Within r2SCAN meta-GGA, diffusion of interstitial nitrogen in MoP (No. 187) (at the energy maximum along the (001) in-plane migration path, 1 P and 2 Mo around N) is found to have a lower vibrational energy ħω of N perpendicular to the migration path (host atoms fixed) of 73 meV and an energy ħω of the higher of the two N modes transverse to the diffusion path (frozen lattice) of 101 meV.